Calculated properties

r2SCAN+rVV10 with HSE06 band edges gives the HfSSe/MoS2 vdW heterojunction (remark: this method failed a lab check: barrier for holes) a band offset VBM(MoS2) − VBM(HfSSe) of -0.041 eV.
r2SCAN+rVV10 gives I-4 Ni3P(110) on Pm-3m SrMg(100) a separation work of 2.41 J m-2, a minimum distance across the interface d_min of 2.37 Å and a Φ(Ni3P) − Φ(SrMg) of 1.47 eV.
HSE06 gives tetragonal ZnSnP2(100) deposited on cubic AlAs(100), fit 2 (remark: not checked against measurements) a band offset VBM(ZnSnP2) − VBM(AlAs) of 0.19 eV and a band offset CBM(ZnSnP2) − CBM(AlAs) of -0.06 eV.
r2SCAN+rVV10 gives I4/mcm Co2B(110) on P63/mmc Co(10-10) a separation work of 5.11 J m-2, a minimum distance across the interface d_min of 2.04 Å and a Φ(Co2B) − Φ(Co) of -0.42 eV.
r2SCAN+rVV10 gives P6/mmm NbB2(0001) on P63/mmc Re(0001) a separation work of 5.52 J m-2, a minimum distance across the interface d_min of 2.62 Å and a Φ(NbB2) − Φ(Re) of -0.51 eV.
r2SCAN+rVV10 gives cubic ZrN(100) on a cubic HfIr3(110) substrate a separation work of 3.55 J m-2, a minimum distance across the interface d_min of 2.21 Å and a Φ(ZrN) − Φ(HfIr3) of -2.52 eV.
r2SCAN+rVV10 predicts that cubic GeTe(100) on a tetragonal MgSb2O6(100) substrate has a separation work of 0.95 J m-2, a minimum distance across the interface d_min of 1.83 Å and an interface dipole potential step ΔV of -1.44 eV.
r2SCAN+rVV10 predicts that monolayer BiOBr on NiSi2(111) has an unrelaxed W_sep of 0.255 J m-2, a vertical distance between the monolayer and the surface of 3.308 Å, a WF of the contact of 4.679 eV and a sheet-induced vacuum level shift of -0.045 eV.
r2SCAN+rVV10 gives cubic Si(110) deposited on cubic BeTe(110) (remark: this method missed its lab check) a band offset CBM(Si) − CBM(BeTe) of -1.08 eV.
r2SCAN+rVV10 with HSE06 band edges gives an orthorhombic ZrSi(111) contact to trigonal Te(10-10) (remark: this method failed a lab check: a barrier's change between two metals on one substrate) a ΦBn of 0.42 eV and a ΦBp of -0.01 eV.
HSE06+SOC gives the ZnxCd1−xTe (x = 0.1875)/Hg0.6875Cd0.3125Se0.1875Te0.8125 heterojunction, (001) orientation, at the in-plane lattice constant of CdTe (remark: a layer has next to no gap) a band offset CBM(Hg0.6875Cd0.3125Se0.1875Te0.8125) − CBM(Zn0.1875Cd0.8125Te) of -0.999 eV, a band offset VBM(Zn0.1875Cd0.8125Te) − VBM(Hg0.6875Cd0.3125Se0.1875Te0.8125) of -0.261 eV, a calculated energy gap of Zn0.1875Cd0.8125Te of 1.285 eV and a calculated energy gap of Hg0.6875Cd0.3125Se0.1875Te0.8125 of 0.024 eV.
r2SCAN with HSE06 band edges predicts that Sc3Si5 on Si(111), with segregated Al (remark: this method failed its lab check) has a ΦBn of 0.41 eV and a ΦBp of 0.71 eV.
r2SCAN gives Bi on GaSb(110) an interface energy E_int of 0.60 J m-2.
r2SCAN gives a Sc3In/6H-SiC(0001) Schottky junction an interface energy E_int of 0.36 J m-2.
r2SCAN+rVV10 with HSE06 band edges predicts that R-3c Cr2O3(01-12) on Fm-3m HfO2(110) has a band offset VBM(Cr2O3) − VBM(HfO2) of 0.31 eV and a band offset CBM(Cr2O3) − CBM(HfO2) of -0.58 eV.
r2SCAN+rVV10 with HSE06 band edges predicts that a hexagonal MnBi(10-10) contact to cubic Mg2GeO4(110) (remark: this method failed a lab check: a barrier's change between two metals on one substrate) has a ΦBn of 1.19 eV and a ΦBp of 4.06 eV.
r2SCAN+rVV10 gives monoclinic TaAs2(20-1) on an orthorhombic Sr2Sn(001) substrate (remark: this method failed a lab check: work of separation) a separation work of 1.60 J m-2.
r2SCAN+rVV10 gives P-3m1 La2O3(01-11) on P-3m1 Ge2Sb2Te5(0001) a separation work of 0.37 J m-2, a minimum distance across the interface d_min of 3.09 Å and an interface dipole potential step ΔV of -0.27 eV.
r2SCAN+rVV10 with HSE06 band edges predicts that Fm-3m Fe3Al(110) on Pa-3 MgTe2(110) (remark: this method failed a lab check: a barrier's change between two metals on one substrate) has a ΦBn of 0.69 eV and a ΦBp of 1.05 eV.
r2SCAN with HSE06 band edges gives YGa2 on AlSb(001) (remark: this method failed its lab check) a ΦBn of 0.58 eV and a ΦBp of 0.99 eV.
r2SCAN with HSE06 band edges predicts that NbB2 on Cd2SeTe(001) (remark: this method failed a lab check: a barrier's change between two contacts on one III–V crystal; this method failed a lab check: a barrier's change between two nitrides or other such compounds on Si or Ge) has a ΦBn of -0.22 eV and a ΦBp of 1.31 eV.
r2SCAN with hybrid band edges gives an a-Si0.9Ho0.1O1.95/GaN stack (remark: a learned potential made the glass; this method failed a lab check: barrier for electrons; 4f levels left out) an electron injection barrier of 3.545 eV.
r2SCAN with hybrid band edges predicts that an a-Nb0.8Y0.2O2.3/GaN stack (remark: a learned potential made the glass; this method failed a lab check: barrier for electrons) has an electron injection barrier of 0.852 eV.
r2SCAN+rVV10 predicts that orthorhombic TiB(001) on a trigonal Te(10-10) substrate has a minimum distance across the interface d_min of 2.35 Å and an interface dipole potential step ΔV of -0.93 eV.